DFT results

Calculations on Sn solute in molybdenum monocarbide [P6̄m2] (chemical-potential range limited by precipitation of the pure elements or by vacancies forming spontaneously, without other compounds as competing phases) with r²SCAN (remark: this method missed its lab check; this route is in doubt) yield an equilibrium Ea for Mo-vacancy-assisted diffusion from the ground-state site, Mo-rich of 8.58 eV, a Mo-rich equilibrium activation enthalpy of diffusion via V_C, with its most stable site as the zero of energy of 6.91 eV, a C-rich equilibrium activation enthalpy of diffusion via V_Mo, with its most stable site as the zero of energy of 8.15 eV and an equilibrium Ea for C-vacancy-assisted diffusion from the ground-state site, C-rich of 8.19 eV.

Calculations on Zn solute in dimolybdenum carbide [Pbcn] (chemical-potential range limited by precipitation of the pure elements or by vacancies forming spontaneously, without other compounds as competing phases) with PBEsol on r²SCAN geometries (remark: the same calculation in r2SCAN missed its lab check) yield an equilibrium Ea for Mo-vacancy-assisted diffusion from the ground-state site, Mo-rich of 5.58 eV and a C-rich equilibrium activation enthalpy of diffusion via V_Mo, with its most stable site as the zero of energy of 5.27 eV.

With optB86b-vdW on r²SCAN geometries, we obtain for dissolved Ca in MoN [Pnma] (rich limits set by the pure elements or spontaneous vacancies, ignoring other compounds) (remark: the same calculation in r2SCAN missed its lab check; the perfect host can distort, which makes this less sure; this route is in doubt) an equilibrium Ea for Mo-vacancy-assisted diffusion from the ground-state site, Mo-rich of 3.74 eV and a N-rich equilibrium activation enthalpy of diffusion via V_Mo, with its most stable site as the zero of energy of 2.67 eV.

With RPBE on r²SCAN geometries, we obtain for dissolved In in Mo3Si [Pm-3n] (rich limits set by the pure elements or spontaneous vacancies, ignoring other compounds) (remark: the same calculation in r2SCAN missed its lab check; this route is in doubt) an equilibrium Ea for Mo-vacancy-assisted diffusion from the ground-state site, Mo-rich of 5.96 eV and a Si-rich equilibrium activation enthalpy of diffusion via V_Mo, with its most stable site as the zero of energy of 3.92 eV.

Calculations on dissolved Ti in MoP [P-6m2] (rich limits set by the pure elements or spontaneous vacancies, ignoring other compounds) with r²SCAN (remark: this method missed its lab check; this route is in doubt) yield an equilibrium Ea for Mo-vacancy-assisted diffusion from the ground-state site, Mo-rich of 6.27 eV and a P-rich equilibrium activation enthalpy of diffusion via V_Mo, with its most stable site as the zero of energy of 4.86 eV.

Calculations on Mn solute in molybdenum disilicide [I4/mmm] (chemical-potential range limited by precipitation of the pure elements or by vacancies forming spontaneously, without other compounds as competing phases) with optB86b-vdW on r²SCAN geometries (remark: the same calculation in r2SCAN missed its lab check; may not be converged with the cell's size; this route is in doubt) yield an equilibrium Ea for Mo-vacancy-assisted diffusion from the ground-state site, Mo-rich of 9.39 eV and a Si-rich equilibrium activation enthalpy of diffusion via V_Mo, with its most stable site as the zero of energy of 8.01 eV.